1. amorphous InGaZnO4 surface with an OH density of 6.9 nm⁻², reaction O-SiH3* + H2O → O-SiH2(OH)* + H2 (co-reactant's ligand exchange; following O-H* + SiH3(NiPr2) → O-SiH3* + HNiPr2; the grafted Si is bonded to one O of the surface), periodic surface cell, 1.16 nm²: transition-state theory on HSE06-D3(BJ)//r²SCAN+rVV10 (remark: r2SCAN+rVV10 missed its lab check on barriers; a higher saddle may lie on the way; one patch of a glass that a learned potential made; the barrier may be largely the molecule's release from another site) log10 of the rate of crossing the barrier in s⁻¹ (from the gas at 1 Torr, per free site, 200 °C) -4.9, log10 of the rate of crossing the barrier in s⁻¹ (from the gas at 1 Torr, per free site, 300 °C) -4.1, log10 of the rate of crossing the barrier in s⁻¹ (from the gas at 1 Torr, per free site, 400 °C) -3.5, log10 of the rate constant of crossing the barrier in s⁻¹ (from the adsorbed state, 100 °C) -7.0, log10 of the rate constant of crossing the barrier in s⁻¹ (from the adsorbed state, 200 °C) -2.9, log10 of the rate constant of crossing the barrier in s⁻¹ (from the adsorbed state, 300 °C) -0.2
2. originally pristine α-quartz SiO2(0001) siloxane surface that has adsorbed 1.4 HBr per square nanometer, 1.44 nm^2 surface supercell: rev-vdW-DF2//r²SCAN+rVV10 (remark: a rebuilt layer, which a real surface needn't reach) shift of the vacuum level from the unmodified surface (against the potential deep in the slab) -0.30 eV